tetragonal RaCu2O2 (I4_1/amd) was studied in r²SCAN, where its heat of formation equals -1.42 eV atom⁻¹.
Pnma GeSe(100) on F-43m ScPdSb(110) was studied in r2SCAN+rVV10, where its work of separation equals 0.899 J/m², its minimum interfacial distance equals 2.49 angstrom and its dipole potential step across the interface equals -0.107 eV.